| Formula | Space group | Theory | Result |
|---|---|---|---|
| intermetallic LaCu<sub>3</sub>Au<sub>2</sub> | P6/mmm, #191 | DFT (r2SCAN) | per-atom electron population of the occupied Au(5d) states 9.6; centroid of the occupied Au 5d PDOS (E<sub>F</sub> = 0) -5.24 eV |
| K<sub>2</sub>Sn(NH<sub>2</sub>)<sub>6</sub> | R-3, #148 | DFT (r2SCAN) | bulk modulus 14 GPa |
| intermetallic ScMnIn<sub>5</sub> | P4/mmm, #123 | DFT (r2SCAN) | ħω_p 3.89 eV; √⟨v_F²⟩ 5.61 ×10⁵ m/s; interconnect figure of merit ρλ 19.3 ×10⁻¹⁶ Ω m² |
| NaB3O5 | Pna21 | DFT (r2SCAN) | calculated minimum direct band gap 6.86 eV |
| GdNi2B2C | I4/mmm | DFT (r2SCAN) | partial DOS of Gd 5d states at E<sub>F</sub> per eV and Gd atom 0.46; partial DOS of Gd 4f states at E<sub>F</sub> per eV and Gd atom 0.042; partial DOS of Ni 3d states at E<sub>F</sub> per eV and Ni atom 0.57; partial DOS of B 2p states at E<sub>F</sub> per eV and B atom 0.21; partial DOS of C 2p states at E<sub>F</sub> per eV and C atom 0.091 |
| niobium chromium silicide (NbCrSi<sub>4</sub>) | C2/m, #12 | DFT (r2SCAN) | partial DOS of Nb 4d states at E<sub>F</sub> per eV and Nb atom 0.74; partial DOS of Cr 3d states at E<sub>F</sub> per eV and Cr atom 0.81; partial DOS of Si 3p states at E<sub>F</sub> per eV and Si atom 0.081 |
| C<sub>12</sub>H<sub>7</sub>CuN<sub>6</sub>O<sub>2</sub> | P2<sub>1</sub>, #4 | r²SCAN+rVV10 | per-atom electron population of the occupied Cu(3d) states 9.6; occupied Cu 3d band center relative to the valence band maximum -0.74 eV; per-atom electron population of the occupied C(2p) states 2.5; occupied C 2p band center relative to the valence band maximum -6.13 eV; per-atom electron population of the occupied O(2p) states 4.6; occupied O 2p band center relative to the valence band maximum -4.33 eV |
| calcium rhodium platinum boride (Ca<sub>2</sub>Rh<sub>4</sub>PtB<sub>4</sub>) | Fmmm, #69 | DFT (r2SCAN) | shortest Rh–B bond length 2.10 angstrom; shortest Pt–B bond length 2.17 angstrom; shortest Ca–B bond length 3.00 angstrom |
| barium lanthanum telluride (BaLaTe<sub>2</sub>) | P6<sub>3</sub>/mmc, #194 | r²SCAN+rVV10 | cell volume per atom 38 Å³/atom |
| intermetallic Ni<sub>2</sub>PdCu<sub>9</sub> | P4/mmm, #123 | DFT (r2SCAN) | ε<sub>1</sub> at 633 nm -9.1; imaginary part of the relative permittivity at 633 nm 18 |
| intermetallic Sc<sub>12</sub>InAl<sub>3</sub> | P4/mmm, #123 | DFT (r2SCAN) | magnetic moment on the indium atom -0.07 μB |
| Rb2Al2P2O | C2/m | r²SCAN shifted to the HSE06 gap | index of refraction at 589 nm along a principal axis tilted 19° from a 2.14; refractive index at 11° from [001] at a wavelength of 589 nm 2.41; n (E ∥ b, λ = 589 nm) 2.53 |
| cesium chromium bromide (Cs<sub>3</sub>Cr<sub>2</sub>Br<sub>9</sub>) | P6<sub>3</sub>/mmc, #194 | r²SCAN+U+rVV10 | shortest Cr–Br bond length 2.45 angstrom; shortest Cs–Br bond length 3.71 angstrom |
| Fe<sub>2</sub>P<sub>2</sub>O<sub>7</sub> | C2/m, #12 | r²SCAN+U | highest spin moment in any atom-centred sphere 3.48 μB |
| cadmium zinc oxide (CdZn<sub>4</sub>O<sub>5</sub>) | I-4m2, #119 | DFT (r2SCAN) | elastic stiffness constant C<sub>11</sub> 203 GPa; elastic stiffness constant C<sub>12</sub> 84.6 GPa; elastic stiffness constant C<sub>13</sub> 130 GPa; elastic stiffness constant C<sub>33</sub> 167 GPa; elastic stiffness constant C<sub>44</sub> 46.0 GPa; elastic stiffness constant C<sub>66</sub> 16.8 GPa |
| lithium strontium tantalum oxide (LiSr<sub>3</sub>TaO<sub>6</sub>) | R-3c, #167 | r²SCAN shifted to the HSE06 gap | n(0) 1.89; electronic part of the relative permittivity (ε<sub>el</sub>) 3.59; real part of the complex refractive index at 589 nm 1.93; long-wavelength Δn 0.004; birefringence at a wavelength of 589 nm 0.005; Abbe's number 38 |
| sodium barium terbium bromide (NaBaTbBr<sub>6</sub>) | P-31c, #163 | r²SCAN+rVV10 | shortest Tb–Br bond length 2.80 angstrom; shortest Na–Br bond length 2.91 angstrom; shortest Ba–Br bond length 3.21 angstrom |
| CuPt-ordered Ga<sub>2</sub>AsP | - | DFT (r2SCAN) | energy spacing of the two uppermost valence bands 0.00 eV |
| magnesium platinum silicide (Mg<sub>8</sub>Pt<sub>2</sub>Si) | Immm, #71 | DFT (r2SCAN) | colour parameter L* 80; a* 0.00; b* -3; colour coordinate C* (CIELAB) 3 |
| C<sub>12</sub>H<sub>28</sub>Cl<sub>2</sub>CuN<sub>4</sub>O<sub>2</sub> | P-1, #2 | r²SCAN+rVV10 shifted to the HSE06 gap | n(0) 1.64; electronic part of the relative permittivity (ε<sub>el</sub>) 2.70; real part of the complex refractive index at 589 nm 1.66; long-wavelength Δn 0.055; birefringence at a wavelength of 589 nm 0.064; Abbe's number 40 |
| Rb3ZnB5O10 | P21/c | DFT (r2SCAN) | per-atom electron population of the occupied Rb(4p) states 6.0; occupied Rb 4p band center relative to the valence band maximum -8.84 eV; per-atom electron population of the occupied Zn(3d) states 9.9; occupied Zn 3d band center relative to the valence band maximum -3.71 eV; per-atom electron population of the occupied B(2p) states 1.1; occupied B 2p band center relative to the valence band maximum -4.80 eV |
| C<sub>14</sub>H<sub>20</sub>O<sub>6</sub> | P-1, #2 | r²SCAN+rVV10 | energy spacing of the two uppermost valence bands 0.22 eV |
| lithium cadmium oxide (Li<sub>2</sub>CdO<sub>2</sub>) | P-3m1, #164 | DFT (r2SCAN) | cell volume per atom 10 Å³/atom |
| hafnium chromium boride (Hf<sub>3</sub>CrB<sub>7</sub>) | Cmcm, #63 | DFT (r2SCAN) | formation energy -0.9 eV/atom |